crystal  system  theory  remark  lower limit of log10 of the uptake rate on TiN(100) over that on Al2O3 (550 °C)  upper limit of log10 of the uptake rate on TiN(100) over that on Al2O3 (550 °C)
adsorbate-free TiN(100) paired with non-crystalline Al$_2$O$_3$ bearing 7.2 OH per square nanometre  initial uptake of MoOCl4 after the inhibitor butanal (100 Pa; a layer with a one-molecule gap in each cell wherever it stays), precursor gas at 10 Pa  transition-state theory on optB88-vdW//r2SCAN+rVV10 (no better than guessing on published processes)  r2SCAN+rVV10 missed its lab check on sticking probabilities; first steps on ideal surfaces, not a film's selectivity; one patch of a glass that a learned potential made; the limits are for a further step that takes 1 s or no time; the slab has a lower form; this approach missed its lab check on selectivity; uptake on Al2O3 is rough; uptake on TiN(100) is rough  -2.0  0.0